At the a mean-field microkinetic model on r2SCAN+rVV10//rev-vdW-DF2 (worse than guessing on published processes) level, the Ir(CH2CHCH2)(CO)3/HCOOH thermal ALD process for Ir on Ir(211) (doses: 10 Pa for 2 s then 100 Pa for 10 s, with 5 s purges) (remark: this model missed its lab check; every site acts as a step edge in the model; the precursor already loosens a ligand as it lands; the model has no sink for the precursor's carbon, so any that stays limits growth; no growth of Ir, with solid C favoured; that may be false, as this functional puts deposition too far uphill; a gap in growth may be false, as a full layer can jam in the model) shows a net growth per cycle (GPC) of Ir at 200 °C of 0.013 atoms/nm².